Calculations on KNaPRb [P6_3mc] with GGA-PBEsol yield a Debye temperature (elastic) of 217.7 K.
Calculations on Ta3NbO10 [P1] (+1.5% uniaxial strain along [100]) with PET-OMat-S+D3(BJ) (machine-learned potential) yield a strain energy per atom of 1.401 meV per atom and a uniaxial stress (tension positive) of 2.409 GPa.
Calculations on AsCr2IrO8 [Cmmm] with r2SCAN meta-GGA (remark: doubtful) yield a crystallographic density Dx of 6.994 g cm⁻³, a mean distance to the closest neighbouring atom of 1.882 Å, an a of 6.260 Å, a cell length b of 6.354 Å, a unit-cell edge length c of 5.958 Å and an average of the 6 shortest interatomic distances from the As site of 1.850 Å.
With rVV10, we obtain for Mo2Se8TaW [P3m1] a crystallographic density Dx of 7.565 g cm⁻³, a mean distance to the closest neighbouring atom of 2.586 Å, an a of 3.392 Å, a unit-cell edge length c of 26.18 Å and an average of the 6 shortest interatomic distances from the Ta site of 2.612 Å.
Calculations on Hf2RhZn3 [P4mm] with GGA-PBEsol yield a volume per atom of 16.1 Å³ per atom.
With r2SCAN meta-GGA, we obtain for CoFe3Ni2Pt2 [Pmmm] an electronic density of states near the Fermi level (within about 0.2 eV) of 0.528 states/eV per atom, a degree of spin polarisation around EF of -43.97 % and a largest on-site spin moment of 3.104 Bohr magnetons.
Calculations on ordered Pd2Ge0.5Si0.5 [P4/mmm] with WC yield an electronic density of states near the Fermi level (within about 0.2 eV) of 0.333 states/eV per atom.
Calculations on Mn2Co2Al7 [C2/m] (-2% biaxial strain in the (001) plane) with r2SCAN meta-GGA yield an a of 6.096 Å, a cell length b of 7.555 Å, a unit-cell edge length c of 6.491 Å, a crystallographic density Dx of 4.762 g cm⁻³, a mean distance to the closest neighbouring atom of 2.411 Å and a min. Al–1NN distance of 2.363 Å.